Calculated properties

compound, case, functional, remark, result
α-cristobalite SiO2(101) slab terminated by 4.9 single Si–OH groups per nm² of surface, "etch step (*O)3Si(SH) + HF(g) → (*O)3SiF + H2S(g) (HF replacing SH), cell area 1.63 nm²", r²SCAN+rVV10, this method missed its lab check on barriers, E_act (adsorbed reactants → TS) 1.44 eV; saddle-point energy relative to the separated-reactant asymptote 0.89 eV; backward barrier from the surface-bound products 1.90 eV
H-covered Si(001)-2×1, "reaction SiH3(g) + H* → SiH4(g) (abstraction by a radical) at a surface Si atom, 2.36 nm² cell", rev-vdW-DF2//r²SCAN+rVV10, r2SCAN+rVV10 missed its lab check on barriers; a barrierless path may exist, "barrier height referenced to the adsorbed state 0.02 eV; ΔETS with reactants at infinite separation as reference -0.20 eV; backward barrier from the adsorbed products 0.56 eV; energetic span δE, max(Ej − Ei) with state j after state i, desorption included 0.23 eV"
amorphous Si3N4 with 4.3 NH2 and 4.3 NH per nm², "reaction C2H3O2* + H2 → AcOH + H* at a full inhibitor layer of acetic acid (bound by AcOH + NH2* → C2H3O2* + NH3; 4.3 per nm²), 1.16 nm² cell", r²SCAN+rVV10, this method missed its lab check on layers' densities and losses; its edge-sharing tetrahedra may be unusually reactive; one patch of a glass that a learned potential made; the slab has a lower form, "surface reaction barrier starting from the adsorbed state 1.99 eV; ΔE‡ relative to the separated reactants 1.90 eV; final-state energy with products adsorbed, relative to reactants at infinite separation 0.36 eV; reaction energy to the fully separated products, referenced to the separated reactants 1.10 eV; desorption energy E_des of the gas-phase product 0.75 eV"